We ran r2SCAN on polar orthorhombic (Pca21) HfO2 with Lu on 12.5% of the cation sites and compensating vacancies on 3.12% of the O sites (fully relaxed, single Hf28Lu4O62 SQS) (remark: not checked against measurements) and found that its BH is 210 GPa and its shear modulus (Voigt–Reuss–Hill average) is 96 GPa.